With DD-PBE0 on HSE06 geometries, we obtain for Mn on Ga's site next to Sn on Ga's site in wurtzite GaN in P63mc (charge +1, spin 2, about C1 symmetry, nucleus: Ga with 4 N at 1.94 to 1.95 Å, 3.12 Å from the atom with the most spin, mean of 2 alike) (remark: the isotropic part lacks core polarization) an isotropic hyperfine parameter a(⁶⁹Ga) of 14.7 MHz and an axial hyperfine coupling constant b of ⁶⁹Ga (with A∥ = a + 2b) of 0.99 MHz.

Calculations on the Mg–Si complex (Mg_{Ga}–Si_{Ga}) in β-gallium oxide (charge +1, spin 1/2, on the Ga site with 4 O at a mean 1.84 Å and the Ga site with 6 O at a mean 2.00 Å, about C1 symmetry, nucleus: Ga with 4 O at 1.83 to 1.87 Å, 4.36 Å from the atom with the most spin) with HSE06 (remark: the isotropic part lacks core polarization) yield an isotropic hyperfine parameter a(⁶⁹Ga) of -5.79 MHz and an axial hyperfine coupling constant b of ⁶⁹Ga (with A∥ = a + 2b) of 1.37 MHz.